Computed values

At the r²SCAN level, the (110) surface of Pt3Al (space group Pm-3m) (ending in half a plane of Pt over PtAl) shows a surface energy γ of 1.98 J/m2.

According to r²SCAN, cubic double perovskite GaSr₂SbO₆(110) surface (a half layer of O termination above Sr₂GaSbO₂) has a surface energy γ of 1.54 J/m2.

According to r²SCAN, the (110) surface plane of NpCu₄Al₈ intermetallic (space group I4/mmm, No. 139) (a half layer of Cu termination above 2 Al) has a surface energy γ of 1.53 J/m2.

At the r²SCAN level, the (130) surface of LaBiAl2O6 (space group Imm2) (ending in half a plane of LaO over O) shows a surface energy γ of 1.31 J/m2.

At the r²SCAN level, the (001) surface of Ca3VN3 (space group Cmcm) (ending in Ca3VN3 over Ca3VN3) shows a surface energy γ of 0.96 J/m2.

At the r²SCAN level, the (100) surface plane of barium zinc silicide Ba₃Zn₄Si₂ (space group C2/m, No. 12) (a half layer of Ba termination above Zn and Si) shows a surface energy γ of 0.69 J/m2.

At the r²SCAN level, the (10-1) surface plane of calcium lanthanum platinum oxide CaLa₂PtO₆ (space group P2₁/c, No. 14) (O termination above O, O and La) shows a surface energy γ of 1.39 J/m2.

According to r²SCAN, the (110) surface plane of Pr₅Ni₆In₁₁ intermetallic (space group Cmmm, No. 65) (a half layer of In termination above Pr and Ni) has a surface energy γ of 1.21 J/m2.